compound, space group, system, functional, remark, result
β-Ga2O3, C2/m, Cl on O's site next to F on O's site, DFT (r2SCAN), the host may rearrange around Cl_O–F_O(0); at or just beyond a band edge in HSE06, (2+/0) charge transition level above the VBM 3.38 eV
M'-lutetium tantalate, No. 13, manganese replacing tantalum (Mn_Ta), r2SCAN with HSE06 band edges, further charges may be stable, (2−/3−) charge transition level above the VBM 4.21 eV; (2−/3−) charge transition level below the CBM 1.55 eV
rutile tin dioxide, No. 136, complex of indium replacing tin and aluminum replacing tin (In_Sn–Al_Sn), PBE0, Al_Sn–In_Sn(+2) can rearrange into a lower defect; the host may rearrange around Al_Sn–In_Sn(+2), binding energy of the complex for (Al_Sn-In_Sn)²⁺ formed from Al_Sn⁺ + In_Sn⁺ (isolated defects minus complex) 0.84 eV
(01-1)-oriented Au2Sb3Xe2F19 surface, No. 2, "top layer half a layer of F, then F, half a layer of F and Sb, from the bulk band edges", hybrid DFT (HSE06), -, electron affinity 7.70 eV